Relaxed structures from a DFT study of an O vacancy near the interface of GeO2 on Ge(001)

They can include metastable forms and reference structures, such as a clean host or a free molecule. Learned potentials proposed many of the starting structures, and made any amorphous part.

A reaction's end (Ge124H7O62, net moment 1 μB), relaxed in r2SCAN under constraints:
193
Lattice="11.3532 0 0 0 11.3532 0 0.4811 -0.3806 28.5721" pbc="T T T"
O 4.991 4.833 0.115
H 4.34 9.276 0.057
O 5.777 0.59 0.572
O 3.153 2.825 0.828
O 8.572 8.227 0.79
H 11.149 5.421 1.019
Ge 7.207 1.371 1.303
Ge 2.02 7.422 1.284
Ge 9.75 9.476 1.312
Ge 1.962 1.645 1.444
Ge 4.273 4.025 1.519
Ge 10.179 4.352 1.517
Ge 3.853 9.157 1.483
Ge 7.445 7.109 1.658
Ge 8.591 11.187 2.649
Ge 0.188 8.393 2.653
Ge 3.048 11.17 2.703
Ge 0.171 2.744 2.755
Ge 5.913 2.784 2.829
Ge 2.935 5.628 2.753
Ge 5.727 8.349 2.858
Ge 8.739 5.588 3.018
Ge 10.063 1.256 4.088
Ge 1.518 9.872 4.148
Ge 4.486 1.248 4.156
Ge 1.544 4.189 4.196
Ge 7.179 9.854 4.172
Ge 7.258 4.163 4.315
Ge 4.391 6.901 4.279
Ge 10.212 7.039 4.262
Ge 3.017 2.716 5.533
Ge 8.704 2.682 5.603
Ge 2.956 8.415 5.582
Ge 8.673 8.45 5.568
Ge 0.108 11.247 5.59
Ge 5.811 5.537 5.712
Ge 0.196 5.577 5.687
Ge 5.848 11.248 5.662
Ge 1.567 1.322 6.97
Ge 10.099 4.129 7.033
Ge 7.269 7.017 7.012
Ge 4.398 9.812 7.02
Ge 10.065 9.836 7.046
Ge 7.284 1.3 7.061
Ge 4.395 4.091 7.068
Ge 1.604 6.995 7.077
Ge 2.975 -0.103 8.399
Ge 0.18 2.722 8.441
Ge 8.667 5.571 8.413
Ge 5.839 8.407 8.444
Ge 8.677 -0.11 8.497
Ge 5.846 2.701 8.468
Ge 3.009 5.553 8.485
Ge 0.143 8.401 8.452
Ge 7.263 4.165 9.844
Ge 1.59 9.823 9.837
Ge 4.391 1.286 9.851
Ge 10.127 1.31 9.886
Ge 1.577 4.128 9.896
Ge 4.45 6.976 9.886
Ge 10.073 6.967 9.864
Ge 7.239 9.819 9.898
Ge 0.201 -0.136 11.279
Ge 5.774 -0.129 11.286
Ge 3.014 2.706 11.307
Ge 8.704 2.778 11.252
Ge 5.85 5.537 11.3
Ge 11.493 5.554 11.284
Ge 3.019 8.423 11.267
Ge 8.664 8.382 11.301
Ge 7.2 1.381 12.576
Ge 1.588 6.991 12.645
Ge 1.627 1.245 12.728
Ge 4.42 4.139 12.74
Ge 10.107 4.148 12.75
Ge 7.239 6.957 12.727
Ge 10.137 9.798 12.681
Ge 4.384 9.821 12.776
Ge 8.632 -0.048 13.88
Ge 5.845 2.705 14.146
Ge 11.572 2.672 14.096
Ge 2.962 5.582 14.095
Ge 5.785 8.35 14.15
Ge 11.59 8.375 14.133
Ge 8.685 5.593 14.164
Ge 2.997 -0.128 14.285
Ge 7.33 9.841 15.301
Ge 10.064 1.227 15.374
Ge 1.637 4.093 15.517
Ge 7.262 4.147 15.553
Ge 10.191 6.95 15.571
Ge 4.273 7.001 15.621
Ge 4.527 1.248 15.673
Ge 1.568 9.76 15.739
Ge 9.176 8.931 16.573
Ge 10.896 10.752 16.73
Ge 8.938 2.862 16.779
Ge 11.358 5.248 16.902
Ge 5.643 5.432 16.869
Ge 6.055 11.107 16.891
Ge 3.344 3.013 16.963
O 10.083 4.088 17.297
Ge 2.974 8.387 17.297
O 4.514 4.231 17.548
H 6.942 0.598 17.803
O 6.406 6.432 18.142
O 8.411 8.817 18.187
O 8.437 2.164 18.337
H 0.574 5.607 18.255
O 10.806 0.154 18.353
O 2.538 2.465 18.446
Ge 4.749 9.702 18.389
O 2.123 7.426 18.603
O 4.03 11.086 19.23
O 10.708 7.506 19.323
O 6.85 4.005 19.629
Ge 6.404 7.194 19.71
Ge 9.225 8.395 19.671
O 5.568 8.732 19.657
O 1.133 9.75 19.693
Ge 8.317 3.04 19.836
Ge 0.984 8.01 19.812
Ge 11.095 10.797 19.914
Ge 2.686 2.907 20.133
O 9.773 3.948 20.118
O 3.947 4.096 20.324
O 7.993 7.442 20.449
O 9.736 9.843 20.523
O 1.245 3.752 20.611
Ge 5.581 4.43 20.781
Ge 4.072 0.174 20.911
O 5.642 6.18 20.944
O 11.502 0.746 20.965
O 2.918 1.47 21.102
O 8.115 1.948 21.183
O 5.678 0.76 21.271
Ge 11.022 3.883 21.335
O 1.246 7.594 21.488
O 3.713 10.069 21.792
H 7.29 9.853 21.978
Ge 6.641 1.931 22.129
O 10.883 5.435 22.075
O 5.965 3.55 22.243
O 10.687 2.748 22.612
Ge 11.233 1.093 22.658
Ge 0.392 6.753 22.782
Ge 4.572 9.34 23.145
O 10.056 -0.026 23.238
O 3.389 2.858 23.609
O 10.389 7.594 23.561
O 1.282 0.977 23.697
O 7.625 6.546 23.677
Ge 6.023 7.34 23.715
O 7.04 1.501 23.753
O 1.642 6.297 23.922
H 3.896 3.577 24.006
O 4.638 6.198 23.966
O 5.089 10.789 24.022
O 3.215 8.656 24.058
Ge 6.581 0.066 24.632
Ge 2.086 2.248 24.594
Ge 9.182 6.77 24.568
Ge 3.143 6.978 24.552
O 7.948 10.324 24.634
Ge 9.542 -0.292 24.896
O 0.972 3.562 24.868
O 10.012 5.287 25.046
O 6.003 8.298 25.217
O 10.501 9.772 25.551
H 9.517 0.964 25.742
Ge 11.198 4.343 25.937
O 2.792 1.524 26.022
O 8.722 7.637 26.032
O 6.398 0.649 26.27
O 3.055 6.748 26.287
Ge 7.083 8.021 26.545
O 1.704 10.177 26.493
O 10.341 3.034 26.747
Ge 11.521 9.456 26.906
O 11.773 7.737 26.961
Ge 2.651 0.155 27.08
O 0.818 5.117 27.183
O 6.373 6.616 27.293
Ge 1.709 6.628 27.43
O 6.921 9.458 27.541
O 4.19 10.77 27.47
O 8.101 4.359 27.65
Ge 5.932 10.928 27.556
Ge 9.347 3.235 28.191
Ge 6.934 5.416 28.442
O 10.783 9.945 28.422
O 1.769 0.657 28.506
O 8.602 1.658 28.506

A reaction's end (Ge124H7O62, net moment 1 μB), relaxed in r2SCAN:
193
Lattice="11.3532 0 0 0 11.3532 0 0.4811 -0.3806 28.5721" pbc="T T T"
O 5.034 4.867 0.074
H 4.406 9.267 0.072
O 5.853 0.488 0.621
O 3.185 2.853 0.799
O 8.586 8.261 0.789
H 11.131 5.458 1.028
Ge 7.234 1.377 1.323
Ge 2.055 7.482 1.289
Ge 9.777 9.497 1.303
Ge 1.981 1.685 1.417
Ge 4.303 4.064 1.478
Ge 3.888 9.2 1.49
Ge 10.179 4.388 1.555
Ge 7.444 7.138 1.619
Ge 2.964 5.662 2.728
Ge 0.207 8.423 2.651
Ge 3.061 11.212 2.69
Ge 8.635 11.214 2.655
Ge 0.198 2.778 2.752
Ge 5.922 2.813 2.811
Ge 5.749 8.377 2.858
Ge 8.725 5.63 3.018
Ge 4.497 1.284 4.144
Ge 10.094 1.288 4.09
Ge 1.535 9.907 4.14
Ge 1.572 4.227 4.182
Ge 7.206 9.883 4.165
Ge 7.262 4.187 4.309
Ge 4.41 6.927 4.271
Ge 10.216 7.072 4.253
Ge 3.033 2.75 5.525
Ge 5.862 -0.074 5.645
Ge 8.717 2.712 5.594
Ge 2.97 8.444 5.57
Ge 8.689 8.483 5.567
Ge 0.128 11.277 5.589
Ge 0.206 5.607 5.669
Ge 5.819 5.562 5.708
Ge 1.582 1.358 6.962
Ge 10.112 4.161 7.022
Ge 7.279 7.046 7.002
Ge 4.409 9.845 7.007
Ge 10.077 9.869 7.041
Ge 7.292 1.331 7.05
Ge 4.402 4.123 7.064
Ge 1.61 7.028 7.063
Ge 2.984 -0.07 8.39
Ge 0.189 2.753 8.431
Ge 8.676 5.603 8.404
Ge 0.15 8.431 8.443
Ge 5.847 8.438 8.431
Ge 8.683 -0.08 8.487
Ge 5.853 2.732 8.459
Ge 3.011 5.585 8.474
Ge 4.398 1.318 9.844
Ge 7.268 4.198 9.833
Ge 1.59 9.859 9.825
Ge 10.132 1.341 9.872
Ge 1.582 4.161 9.887
Ge 4.452 7.011 9.869
Ge 10.075 7.002 9.857
Ge 7.243 9.848 9.888
Ge 8.707 2.805 11.234
Ge 3.021 8.46 11.248
Ge 0.194 -0.108 11.272
Ge 5.777 -0.101 11.275
Ge 3.018 2.737 11.3
Ge 5.851 5.575 11.285
Ge 11.493 5.585 11.271
Ge 8.665 8.416 11.298
Ge 7.211 1.403 12.559
Ge 1.583 7.035 12.619
Ge 1.623 1.271 12.713
Ge 4.427 4.177 12.727
Ge 10.103 4.175 12.73
Ge 7.232 6.994 12.722
Ge 10.126 9.835 12.691
Ge 4.381 9.854 12.763
Ge 8.617 -0.014 13.905
Ge 5.864 2.732 14.117
Ge 11.56 2.695 14.074
Ge 2.956 5.632 14.062
Ge 8.677 5.615 14.142
Ge 5.778 8.394 14.147
Ge 11.587 8.406 14.124
Ge 2.985 -0.106 14.273
Ge 7.296 9.884 15.338
Ge 10.064 1.265 15.39
Ge 1.616 4.144 15.46
Ge 7.276 4.16 15.544
Ge 10.174 6.976 15.543
Ge 4.524 1.29 15.624
Ge 4.255 7.046 15.602
Ge 1.556 9.785 15.745
Ge 9.158 8.945 16.569
Ge 10.875 10.767 16.734
Ge 8.964 2.907 16.813
Ge 5.636 5.46 16.803
Ge 6.006 -0.182 16.921
Ge 3.338 3.067 16.862
Ge 11.357 5.289 16.875
Ge 2.962 8.417 17.313
O 10.12 4.116 17.36
O 4.478 4.29 17.506
H 6.908 0.677 17.806
O 6.468 6.471 18.025
H 0.631 5.696 18.185
O 8.431 8.797 18.194
O 2.53 2.434 18.308
O 10.736 0.129 18.368
O 8.477 2.181 18.363
Ge 4.697 9.766 18.433
O 2.131 7.454 18.632
O 10.713 7.459 19.378
O 3.901 11.041 19.361
O 6.647 3.884 19.484
Ge 6.382 7.204 19.605
O 5.574 8.759 19.624
Ge 9.217 8.342 19.684
O 1.08 9.751 19.695
Ge 8.165 3.045 19.841
Ge 0.981 8.011 19.848
Ge 11.026 10.771 19.929
Ge 2.495 2.976 19.964
O 0.961 3.745 20.235
O 9.487 4.093 20.267
O 3.718 4.181 20.259
O 7.95 7.388 20.41
Ge 5.396 4.425 20.607
O 9.695 9.792 20.554
O 5.498 6.162 20.706
Ge 3.837 0.294 20.988
O 11.411 0.735 20.964
O 2.704 1.611 21.019
O 7.923 1.943 21.174
Ge 10.916 3.933 21.262
O 5.464 0.782 21.411
O 1.284 7.64 21.529
O 10.974 5.463 22.047
Ge 6.461 2.008 22.142
O 5.809 3.641 22.124
O 3.287 10.445 22.114
H 6.34 7.585 22.392
O 10.755 2.804 22.577
Ge 11.22 1.127 22.654
Ge 0.497 6.729 22.823
Ge 4.388 9.623 23.244
O 9.991 0.087 23.27
O 3.455 2.742 23.565
O 1.257 0.958 23.702
Ge 6.305 6.933 23.742
O 10.51 7.507 23.686
O 6.87 1.663 23.787
H 3.902 3.534 23.889
O 1.806 6.226 23.876
O 4.735 6.09 23.999
O 7.837 6.072 24.016
O 3.254 8.626 24.161
O 4.973 10.898 24.344
Ge 2.155 2.176 24.579
Ge 3.275 6.928 24.569
Ge 6.524 0.233 24.722
Ge 9.361 6.644 24.736
O 7.894 10.492 24.665
Ge 9.522 -0.208 24.935
O 1.121 3.524 24.952
O 6.202 8.215 24.96
O 10.24 5.232 25.234
O 10.513 9.839 25.526
H 9.552 1.021 25.818
O 2.875 1.439 25.985
Ge 11.399 4.264 26.09
O 8.828 7.679 26.069
O 3.152 6.73 26.306
O 6.421 0.779 26.385
Ge 7.136 8.033 26.424
O 1.742 10.129 26.519
O 10.492 2.983 26.882
O 0.469 7.702 26.879
Ge 11.53 9.426 26.862
Ge 2.672 0.123 27.092
O 6.422 6.617 27.167
O 1.015 5.083 27.301
Ge 1.797 6.666 27.44
O 6.879 9.458 27.4
O 4.209 10.78 27.55
O 8.166 4.376 27.625
Ge 5.949 10.952 27.574
Ge 9.379 3.243 28.232
Ge 6.973 5.452 28.365
O 10.812 9.912 28.388
O 1.777 0.689 28.487
O 8.605 1.676 28.516

A reaction's end (Ge124H7O62, net moment 1 μB), relaxed in r2SCAN under constraints:
193
Lattice="11.3532 0 0 0 11.3532 0 0.4811 -0.3806 28.5721" pbc="T T T"
O 4.991 4.823 0.119
H 4.33 9.281 0.059
O 5.768 0.594 0.566
O 3.148 2.822 0.832
O 8.57 8.224 0.791
H 11.146 5.419 1.022
Ge 7.198 1.368 1.302
Ge 2.015 7.421 1.287
Ge 9.748 9.475 1.314
Ge 1.96 1.642 1.448
Ge 4.269 4.021 1.524
Ge 10.175 4.35 1.519
Ge 3.848 9.157 1.486
Ge 7.443 7.107 1.659
Ge 8.585 11.186 2.649
Ge 0.184 8.392 2.655
Ge 3.045 11.168 2.708
Ge 0.167 2.741 2.757
Ge 5.909 2.78 2.833
Ge 2.932 5.627 2.755
Ge 5.724 8.348 2.858
Ge 8.736 5.586 3.02
Ge 10.058 1.254 4.089
Ge 4.483 1.246 4.16
Ge 1.541 4.187 4.198
Ge 1.515 9.869 4.152
Ge 7.176 9.852 4.173
Ge 7.255 4.161 4.316
Ge 4.389 6.899 4.28
Ge 10.209 7.037 4.265
Ge 3.014 2.715 5.536
Ge 8.702 2.681 5.604
Ge 2.954 8.413 5.584
Ge 8.67 8.449 5.57
Ge 0.104 11.246 5.591
Ge 5.808 5.536 5.713
Ge 0.193 5.576 5.688
Ge 5.847 11.247 5.665
Ge 1.564 1.321 6.971
Ge 10.097 4.128 7.035
Ge 7.267 7.016 7.013
Ge 4.396 9.811 7.022
Ge 10.063 9.835 7.047
Ge 7.282 1.299 7.063
Ge 4.393 4.091 7.069
Ge 1.603 6.994 7.079
Ge 2.973 -0.103 8.4
Ge 0.178 2.722 8.443
Ge 8.666 5.572 8.414
Ge 5.837 8.406 8.446
Ge 8.676 -0.11 8.498
Ge 5.845 2.701 8.468
Ge 3.008 5.553 8.487
Ge 0.142 8.401 8.453
Ge 7.262 4.166 9.845
Ge 1.588 9.823 9.838
Ge 4.39 1.286 9.851
Ge 10.125 1.31 9.888
Ge 1.575 4.128 9.897
Ge 4.449 6.976 9.888
Ge 10.072 6.967 9.864
Ge 7.238 9.818 9.899
Ge 0.2 -0.135 11.28
Ge 5.772 -0.128 11.286
Ge 3.014 2.707 11.307
Ge 8.703 2.78 11.253
Ge 5.848 5.538 11.302
Ge 11.493 5.556 11.285
Ge 3.017 8.424 11.268
Ge 8.663 8.382 11.301
Ge 7.197 1.384 12.575
Ge 1.587 6.993 12.648
Ge 1.628 1.246 12.728
Ge 4.418 4.14 12.741
Ge 7.239 6.957 12.729
Ge 10.135 9.798 12.681
Ge 10.107 4.151 12.75
Ge 4.383 9.822 12.776
Ge 8.631 -0.045 13.876
Ge 5.842 2.705 14.147
Ge 11.575 2.676 14.094
Ge 2.962 5.585 14.098
Ge 5.785 8.353 14.15
Ge 11.587 8.376 14.134
Ge 8.686 5.594 14.166
Ge 2.996 -0.127 14.286
Ge 7.328 9.847 15.299
Ge 10.066 1.229 15.366
Ge 1.636 4.097 15.52
Ge 7.262 4.147 15.552
Ge 4.275 7.005 15.624
Ge 10.188 6.954 15.576
Ge 4.524 1.249 15.674
Ge 1.568 9.761 15.739
Ge 9.174 8.941 16.572
Ge 10.9 10.759 16.728
Ge 8.938 2.859 16.773
Ge 11.354 5.25 16.905
Ge 5.648 5.436 16.869
Ge 6.051 11.107 16.893
Ge 3.345 3.017 16.963
O 10.076 4.092 17.291
Ge 2.972 8.387 17.3
O 4.518 4.234 17.544
H 6.937 0.599 17.805
O 6.419 6.429 18.145
O 8.4 8.841 18.183
O 10.82 0.173 18.345
O 8.451 2.149 18.329
H 0.568 5.6 18.262
Ge 4.745 9.702 18.394
O 2.543 2.475 18.451
O 2.119 7.418 18.603
O 4.03 11.088 19.237
O 10.698 7.526 19.29
O 6.861 3.983 19.614
Ge 6.418 7.199 19.709
Ge 9.225 8.423 19.663
O 5.562 8.727 19.661
O 1.14 9.753 19.664
Ge 8.331 3.025 19.828
Ge 0.971 8.017 19.797
Ge 11.113 10.811 19.904
Ge 2.701 2.928 20.134
O 9.787 3.934 20.111
O 3.957 4.125 20.314
O 8 7.474 20.453
O 9.75 9.865 20.514
O 1.258 3.767 20.62
Ge 5.6 4.419 20.769
Ge 4.081 0.182 20.916
O 5.694 6.165 20.95
O 11.543 0.747 20.962
O 2.956 1.502 21.111
O 8.13 1.936 21.177
O 5.705 0.72 21.277
Ge 11.029 3.88 21.335
H 3.629 7.364 21.465
O 1.186 7.629 21.488
O 3.683 10.093 21.807
Ge 6.655 1.913 22.122
O 10.874 5.432 22.073
O 5.968 3.527 22.227
O 10.699 2.74 22.608
Ge 11.262 1.091 22.654
Ge 11.722 6.756 22.784
Ge 4.553 9.336 23.14
O 10.096 -0.043 23.227
O 3.401 2.884 23.628
O 10.371 7.59 23.572
O 1.311 0.988 23.694
O 7.049 1.495 23.75
O 7.613 6.539 23.69
Ge 6.016 7.344 23.726
O 1.635 6.304 23.907
H 3.909 3.597 24.035
O 4.632 6.201 23.977
O 5.098 10.784 24.005
O 3.211 8.666 24.086
Ge 6.588 0.055 24.621
Ge 2.097 2.262 24.602
Ge 9.169 6.762 24.58
Ge 3.133 6.981 24.552
O 7.955 10.314 24.59
Ge 9.544 -0.301 24.874
O 0.968 3.566 24.872
O 10.005 5.279 25.047
O 6.001 8.303 25.226
O 10.481 9.763 25.561
H 9.507 0.96 25.712
Ge 11.191 4.34 25.942
O 2.795 1.539 26.035
O 8.713 7.623 26.048
O 6.413 0.631 26.262
O 3.043 6.734 26.285
O 1.688 10.198 26.478
Ge 7.076 8.015 26.556
O 10.338 3.028 26.751
Ge 11.517 9.462 26.907
O 11.775 7.744 26.962
Ge 2.65 0.158 27.079
O 0.802 5.12 27.191
O 6.359 6.612 27.301
Ge 1.702 6.627 27.432
O 4.189 10.764 27.454
O 6.92 9.452 27.55
Ge 5.93 10.922 27.552
O 8.1 4.36 27.651
Ge 9.343 3.232 28.193
Ge 6.93 5.412 28.446
O 10.786 9.946 28.428
O 1.772 0.646 28.512
O 8.596 1.657 28.508

A reaction's end (Ge124H7O62, net moment 1 μB), relaxed in r2SCAN:
193
Lattice="11.3532 0 0 0 11.3532 0 0.4811 -0.3806 28.5721" pbc="T T T"
O 5.021 4.856 0.066
H 4.404 9.227 0.074
O 5.904 0.385 0.596
O 3.173 2.839 0.794
O 8.574 8.261 0.785
H 11.111 5.448 1.02
Ge 7.232 1.344 1.303
Ge 2.048 7.468 1.298
Ge 9.769 9.488 1.306
Ge 1.962 1.677 1.41
Ge 4.293 4.051 1.47
Ge 3.875 9.187 1.491
Ge 10.162 4.377 1.551
Ge 7.421 7.133 1.588
Ge 2.957 5.647 2.73
Ge 0.194 8.407 2.651
Ge 3.041 11.199 2.682
Ge 8.631 11.205 2.661
Ge 0.184 2.771 2.751
Ge 5.909 2.784 2.79
Ge 5.737 8.364 2.855
Ge 8.695 5.622 2.998
Ge 4.479 1.27 4.137
Ge 10.085 1.28 4.094
Ge 1.52 9.893 4.138
Ge 1.559 4.217 4.182
Ge 10.192 7.056 4.244
Ge 7.194 9.87 4.162
Ge 7.244 4.168 4.293
Ge 4.401 6.914 4.272
Ge 3.019 2.738 5.524
Ge 8.702 2.703 5.59
Ge 2.958 8.431 5.569
Ge 8.674 8.47 5.566
Ge 0.117 11.265 5.591
Ge 5.845 11.267 5.641
Ge 5.808 5.543 5.704
Ge 0.186 5.596 5.664
Ge 1.569 1.347 6.964
Ge 7.276 1.321 7.047
Ge 10.095 4.151 7.022
Ge 7.265 7.031 7
Ge 4.394 9.834 7.008
Ge 10.062 9.858 7.041
Ge 4.387 4.111 7.064
Ge 1.592 7.017 7.06
Ge 2.97 -0.081 8.394
Ge 0.173 2.743 8.432
Ge 8.662 5.593 8.406
Ge 5.832 8.425 8.431
Ge 11.489 8.421 8.445
Ge 8.666 -0.089 8.486
Ge 5.838 2.721 8.461
Ge 2.994 5.575 8.473
Ge 4.383 1.309 9.848
Ge 7.253 4.188 9.836
Ge 1.575 9.849 9.83
Ge 10.115 1.331 9.874
Ge 1.566 4.152 9.889
Ge 4.434 7 9.871
Ge 10.06 6.992 9.86
Ge 7.227 9.839 9.889
Ge 8.691 2.796 11.24
Ge 5.762 -0.109 11.281
Ge 11.53 -0.116 11.276
Ge 3.002 2.729 11.304
Ge 5.834 5.566 11.289
Ge 11.478 5.576 11.277
Ge 8.649 8.407 11.3
Ge 3.005 8.451 11.253
Ge 7.194 1.397 12.569
Ge 1.568 7.026 12.628
Ge 1.606 1.265 12.718
Ge 4.41 4.169 12.734
Ge 10.087 4.167 12.737
Ge 7.215 6.987 12.726
Ge 10.108 9.826 12.694
Ge 4.365 9.845 12.769
Ge 8.6 -0.024 13.912
Ge 5.847 2.73 14.131
Ge 11.545 2.688 14.084
Ge 2.943 5.624 14.075
Ge 8.661 5.61 14.148
Ge 11.569 8.398 14.129
Ge 5.763 8.386 14.155
Ge 2.97 -0.112 14.276
Ge 7.281 9.875 15.349
Ge 10.045 1.257 15.395
Ge 1.602 4.137 15.474
Ge 4.507 1.28 15.634
Ge 7.258 4.165 15.559
Ge 4.244 7.04 15.617
Ge 10.156 6.97 15.552
Ge 1.538 9.78 15.747
Ge 9.141 8.937 16.585
Ge 10.86 10.762 16.741
Ge 8.942 2.9 16.817
Ge 5.622 5.462 16.837
Ge 5.988 -0.194 16.932
Ge 3.326 3.058 16.876
Ge 11.337 5.281 16.884
Ge 2.941 8.413 17.316
O 10.105 4.101 17.364
O 4.472 4.275 17.516
H 6.887 0.667 17.819
O 6.415 6.462 18.096
H 0.6 5.686 18.201
O 8.407 8.779 18.207
O 2.535 2.437 18.335
O 10.745 0.135 18.372
O 8.442 2.178 18.365
Ge 4.671 9.761 18.445
O 2.105 7.445 18.627
O 10.687 7.46 19.398
O 3.873 11.038 19.369
O 6.654 3.908 19.526
Ge 6.36 7.216 19.667
Ge 9.198 8.355 19.705
O 5.531 8.759 19.654
O 1.071 9.739 19.71
Ge 8.162 3.037 19.852
Ge 0.964 7.999 19.853
Ge 11.026 10.775 19.934
Ge 2.514 2.986 19.989
O 0.984 3.76 20.268
O 9.505 4.061 20.261
O 3.737 4.196 20.284
O 7.928 7.429 20.463
O 9.681 9.813 20.554
Ge 5.41 4.434 20.662
O 5.53 6.174 20.82
Ge 3.827 0.285 21
O 11.42 0.734 20.971
O 2.715 1.619 21.042
O 7.922 1.929 21.18
Ge 10.921 3.919 21.275
O 5.463 0.763 21.409
O 1.29 7.61 21.525
O 10.947 5.454 22.049
O 3.296 10.438 22.13
Ge 6.462 1.98 22.151
O 5.82 3.62 22.163
H 5.46 8.844 22.399
O 10.759 2.792 22.592
Ge 11.225 1.114 22.664
Ge 0.483 6.715 22.819
Ge 4.395 9.571 23.202
O 9.997 0.07 23.276
O 3.479 2.722 23.581
O 1.265 0.939 23.705
Ge 6.286 6.699 23.657
O 10.491 7.503 23.663
O 6.873 1.605 23.788
H 3.888 3.542 23.889
O 1.764 6.206 23.898
O 4.663 5.932 24.031
O 7.88 5.932 24
O 3.29 8.552 24.085
O 5.009 10.782 24.323
Ge 2.174 2.148 24.582
Ge 3.255 6.878 24.566
Ge 6.531 0.166 24.708
Ge 9.372 6.604 24.71
O 7.909 10.436 24.662
O 6.202 8.082 24.804
Ge 9.529 -0.25 24.938
O 1.149 3.496 24.972
O 10.303 5.236 25.234
O 10.53 9.802 25.523
H 9.544 0.973 25.831
O 2.895 1.387 25.972
O 8.796 7.644 26.018
Ge 11.424 4.242 26.101
O 3.136 6.762 26.311
Ge 7.088 7.964 26.31
O 6.4 0.725 26.364
O 1.745 10.085 26.544
O 10.494 2.969 26.88
O 11.795 7.672 26.926
Ge 11.524 9.398 26.878
Ge 2.658 0.098 27.101
O 6.394 6.55 27.08
O 1.045 5.054 27.314
O 6.784 9.374 27.294
Ge 1.795 6.652 27.455
O 8.158 4.355 27.613
O 4.189 10.777 27.601
Ge 5.931 10.896 27.552
Ge 9.372 3.226 28.224
Ge 6.955 5.441 28.324
O 10.794 9.91 28.39
O 1.752 0.692 28.476
O 8.597 1.658 28.5
